First-principles data

At the GGA-PBEsol level, Pd at the fcc Cu Σ13 (510)[001] symmetric tilt boundary (one segregated atom for every 0.98 nm² of boundary) (remark: the same calculation in r2SCAN missed its lab check) shows an E_seg,min (from a bulk Cu substitutional site, negative if bound) of -0.49 eV.